* MoO8V2 (Cmm2), uniaxial [010] strain of -1.5%: r2SCAN calculated bandgap 1.33 eV
* AlIn2Sc3 (P4/mmm): rev-vdW-DF2 (remark: doubtful: it includes the strain energy of another functional's geometry) enthalpy of formation -0.46 eV atom⁻¹
* AlCuPt2 (P4/mmm): PBEsol V/N 13.6 Å³ per atom
* I4KRb2Tl (P2/m), uniaxial [100] strain of +1.2%: r2SCAN strain-induced change in total energy 0.224 meV/atom, uniaxial tensile stress (negative in compression) 0.128 GPa
* Ag2BaS3SeSn (P1): PET-MAD-S 1.6 (machine-learned potential) G_VRH 15.86 GPa, VRH Young's modulus 41.55 GPa, Poisson's ratio (Voigt–Reuss–Hill average) 0.310, longitudinal wave velocity of the polycrystalline aggregate 3.349 km s⁻¹, vt (polycrystal) 1.757 km s⁻¹, θD from the mean sound velocity 197.1 K
* O3S3Ti4 (C2): BLYP density of electronic states g(E) within roughly 0.2 eV on either side of the Fermi level 0.607 states/eV per atom, spin polarization P close to the Fermi level -16.27 %, largest atomic spin magnetic moment 0.296 Bohr magnetons
* YFe2SiGe (I4mm): LDA (remark: doubtful) largest atomic spin magnetic moment 0.000 Bohr magnetons
* F6KLiZr (P312): r2SCAN+D3(BJ)-ATM enthalpy of formation -3.67 eV atom⁻¹
* BeGeK2Te4 (I-4), biaxial ε∥ = +2%, (001) plane: LDA V/N 31.3 Å³ per atom
* GeO6Zr2 (Cm): CAM-B3LYP calculated bandgap 7.66 eV
* TaMnIrAl (F-43m), +1.5% uniaxial strain along [111], other dimensions held: r2SCAN strain-induced change in total energy 4.267 meV/atom, uniaxial tensile stress (negative in compression) 6.362 GPa
* CdHgS4Zn2 (P-42m): vdW-DF-cx V/N 22.6 Å³ per atom
* Ag4O4PbSr (C2): AM05 (remark: doubtful: the cell and its end members may not have kept one structure) excess enthalpy over a mechanical mixture of C2/c Ag2PbO2 and C2/c Ag2SrO2 -1.143 meV/atom
* Sr2LiO2Br (R-3m): PBEsol ε(0) 7.5
* MgZnO2 (P4/nmm): WC V/N 9.6 Å³ per atom
* Si (C2/m), +4.5% biaxial strain in the (001) plane: PBEsol on HSE06 bands+SOC electron mobility averaged over all directions at 300 K 218.6 cm²/Vs, average in-plane electron mobility at 300 K (strain plane) 308.8 cm²/Vs, μn (300 K, normal to strain plane) 38.23 cm²/Vs, μp at 300 K (isotropic average) 3165 cm²/Vs, hole mobility at 300 K averaged over directions in the strained plane 2594 cm²/Vs, hole mobility μ⊥ at 300 K (perpendicular to the strain plane) 4307 cm²/Vs [experiment: unstrained Si (Fd-3m): electron mobility = 1350 cm²/(V s) (300 K, bulk); unstrained Si (diamond cubic): hole mobility = 0.048 m²/(V s), or 480 cm²/(V s) (300 K, intrinsic)]
* CGa2V6 (Immm): r2SCAN (remark: without LO-TO splitting) maximum zone-center phonon frequency (no LO-TO splitting) 736 cm⁻¹
* In3Ga2AlP6 (C222): PET-OMAD-S (machine-learned potential) G_VRH 34.37 GPa, VRH Young's modulus 88.89 GPa, Poisson's ratio (Voigt–Reuss–Hill average) 0.293, Vickers hardness HV from an empirical formula 5.190 GPa, longitudinal wave velocity of the polycrystalline aggregate 5.258 km s⁻¹, vt (polycrystal) 2.845 km s⁻¹
* TaMo3 (P2/m): HSE06 calculated bandgap 0.00 eV
* Al2B2N2SbAs (Cm): PBEsol enthalpy of formation -0.39 eV atom⁻¹
* Ti3Ta2NbCu3Ru3 (Cmm2): optB86b-vdW (remark: doubtful: it includes the strain energy of another functional's geometry) enthalpy of formation -0.24 eV atom⁻¹
* As2Sn2Sr (C2/m): r2SCAN Γ-point frequency of the computational cell's topmost phonon branch 194.0 cm⁻¹
* orthorhombic lanthanum yttrium oxide (Pnma), pressure: 9 GPa: r2SCAN ε(0) 31.3 [experiment: LaYO3 (Pnma): static permittivity = 29 (film, La2O3 and Y2O3 combined 1:1)]
* magnesium hexafluoroantimonate (P-1): rVV10 electron band mass 0.79 m_e